Mg3HfO5 in P2/c, no spin | r²SCAN | formation energy per atom: -3.1 eV/atom